| crystal | case | functional | remark | result |
|---|---|---|---|---|
| Si(110) covered with hydrogen except at the reacting site | band of the Ge-Si stretch of SiH3 bonded to Ge (mixed with the motion of the slab's own bonds; one mode per cell) at the reacting site after the step SiH4(g) → SiH3* + H* (at two bonded surface atoms (bare Ge and bare Ge)), supercell cross-section 1.3 nm² | rev-vdW-DF2 | the product may have lower forms | bond length averaged over the stretching bonds 2.402 Å |
| OH-terminated α-cristobalite SiO2(101) with 4.9 single Si-OH groups per nm² | band of the symmetric C-H stretch of CH2 bonded to two C (one mode per cell) at the reacting site after the step O-H* + Ru(EtCp)(dmpd) → O-Ru(EtCp)* + Hdmpd (dmpd = 2,4-dimethylpentadienyl), supercell cross-section 1.6 nm² | PBEsol | the product may have lower forms | bond length averaged over the stretching bonds 1.109 Å |
| β-Si3N4(0001) with 6.0 NH2 and 6.0 NH per nm² | band of the symmetric N-C stretch of CH3 bonded to N (mixed with the rock of CH3 bonded to N; 2 modes per cell) at the reacting site after the step N-H* + HfCp(NMe2)3 → N-Hf(C5H5)(NMe2)2* + HNMe2, 1.5 nm² cell | r²SCAN+rVV10 | the product may have lower forms | bond length averaged over the stretching bonds 1.452 Å; Cartesian force constant of the bonded pair projected onto the bond axis 19.8 eV/Å²; relative weight of the specified vibration in the band 55 % |